Calculated properties

1. clean (110) surface of tungsten, one impact of a neutral 50 eV Ar atom, polar angle of incidence 75°, impact parameters of 1.83 Å and 1.43 Å with respect to two first-layer W atoms, surface temperature 0 K, depth counted downward from the top host atom: r2SCAN molecular dynamics (remark: one trajectory, not a mean) instantaneous separation r between the projectile and its nearest neighbour at 0.8 fs 4.35 Å, instantaneous separation r between the projectile and its nearest neighbour at 5 fs 4.16 Å, instantaneous separation r between the projectile and its nearest neighbour at 9.2 fs 4.07 Å, instantaneous separation r between the projectile and its nearest neighbour at 13.4 fs 4.09 Å, instantaneous separation r between the projectile and its nearest neighbour at 17.6 fs 3.73 Å, instantaneous separation r between the projectile and its nearest neighbour at 21.8 fs 3.44 Å
2. adatom-reconstructed clean Ge(111)-2×2, reaction SbH3(g) → SbH2* + H* (dissociative adsorption; SbH2 goes to the Ge adatom and H to the Ge rest atom) at an adatom and the nearest rest atom (bare Ge and bare Ge), 1.66 nm² slab cell: transition-state theory on RPBE//r2SCAN+rVV10 (remark: r2SCAN+rVV10 missed its lab check on barriers; a barrierless path may exist; a lower path may exist) log10 r (r in s⁻¹ per free site), from the gas phase at 1 Torr and 300 °C -1.9, log10 r (r in s⁻¹ per free site), from the gas phase at 1 Torr and 400 °C -1.3, log10 r (r in s⁻¹ per free site), from the gas phase at 1 Torr and 500 °C -0.8